Computed values

With RPBE//r²SCAN+rVV10, we obtain for the etch reaction GaF3(s) + 3 Hacnac(g) → Ga(acnac)3(g) + 3 HF(g) (acnac = 4-iminopent-2-en-2-olate) of bulk solid phase of GaF3 in R-3c (remark: only r2SCAN+rVV10 has a lab check's verdict) an overall ΔE per removed atom of 1.46 eV.
Calculations on the etch reaction CuCl2(s) + 2 H(Me2amd)(g) → Cu(Me2amd)2(g) + 2 HCl(g) (Me2amd = N,N'-dimethylacetamidinate) of bulk solid phase of CuCl2 in C2/m with rev-vdW-DF2//r²SCAN+rVV10 (remark: only r2SCAN+rVV10 has a lab check's verdict) yield an overall ΔE per removed atom of 2.34 eV.
With RPBE//r²SCAN+rVV10, we obtain for the reaction Al* + 3 F* + CO(g) → Al vacancy + AlF3(CO)(g) at a top Al atom (originally bonded to 6 F) on six-coordinate site of α-AlF3(01-12) (1.92 nm² slab cell) (remark: not checked against measurements) an overall ΔE per removed atom of 2.81 eV.
With rev-vdW-DF2//r²SCAN+rVV10, we obtain for the reaction Zr* + 4 F* + 4 Zn(C2H5)2(g) → Zr vacancy + Zr(C2H5)4(g) + 4 ZnF(C2H5)(g) at a top Zr atom (originally bonded to 6 F) on amorphous-state ZrF4 (1.39 nm² slab cell) (remark: r2SCAN+rVV10 missed its lab check on which materials etch; one site of one small amorphous model) an overall ΔE per removed atom of 7.41 eV.
With r²SCAN+rVV10, we obtain for the reaction Hf* + 4 F* + HNMe2(g) → Hf vacancy + HfF3(NMe2)(g) + HF(g) at a top Hf atom (originally bonded to 6 F; already out on the surface, 6.3 Å from its lattice site) on fluorinated m-HfO2(-111) with 18.3 F/nm² (restructured surface, 1.31 nm² supercell) (remark: this method missed its lab check on which materials etch; the surface has many rebuilt forms, and lower ones may exist; the surface is metastable, as it has a lower form) an overall ΔE per removed atom of 3.69 eV.
Calculations on the reaction Zr* + 4 F* + 2 PEt3(g) → Zr vacancy + ZrF4(PEt3)2(g) at a top Zr atom (originally bonded to 6 F) on (100) crystal plane of beta-phase ZrF4, as a surface (1.54 nm² slab cell) with r²SCAN+rVV10 (remark: not checked against measurements) yield an overall ΔE per removed atom of 1.59 eV.
With RPBE//r²SCAN+rVV10, we obtain for the reaction La* + 3 Cl* + SMe2(g) → La vacancy + LaCl3(SMe2)(g) at a top La atom (originally bonded to 8 Cl) on LaCl3(10-10) (1.96 nm² cell) (remark: not checked against measurements) an overall ΔE per removed atom of 1.52 eV.
With HSE06-D3(BJ)//r²SCAN+rVV10, we obtain for the reaction Sn* + 4 F* + 4 HBr(g) → Sn vacancy + SnBr4(g) + 4 HF(g) at a top Sn atom (originally bonded to 6 F) on SnF4(001) (1.65 nm² cell) (remark: r2SCAN+rVV10 missed its lab check on which materials etch) an overall ΔE per removed atom of 1.42 eV.
Calculations on the reaction Sn* + 4 F* + 4 NH3(g) → Sn vacancy + Sn(NH2)4(g) + 4 HF(g) at a top Sn atom (originally bonded to 5 O and 1 F) on fluorinated (110) surface of rutile SnO2 bearing 9.3 F atoms per nm² (1.29 nm² slab cell) with HSE06-D3(BJ)//r²SCAN+rVV10 (remark: r2SCAN+rVV10 missed its lab check on which materials etch; sensitive to the slab's thickness) yield an overall ΔE per removed atom of 7.64 eV.
With HSE06-D3(BJ)//r²SCAN+rVV10, we obtain for the etch reaction MgCl2(s) + 2 H2O(g) → Mg(OH)2(g) + 2 HCl(g) of bulk solid phase of MgCl2 in R-3m (remark: only r2SCAN+rVV10 has a lab check's verdict) an overall ΔE per removed atom of 4.64 eV.